Q: What does PBEsol give for Si: silicon with 1 C and 2 H added, structure 3764b6?
A: The energy change from the start is 0.68 eV.